Compound & Symmetry & System & Method & Remark & Result \\
\hline
K₂InTiCl₆ & R3̄ & - & vdW-DF & - & net spin moment 0.1 μB/atom \\
Mo₃VS₆Se₂ & P6̄m2 & Cl substitutional on S (site 2 of 3), 1 of 18 replaced & HSE06 & doubtful: it includes the strain energy of another functional's geometry & substitution energy 1.4 eV \\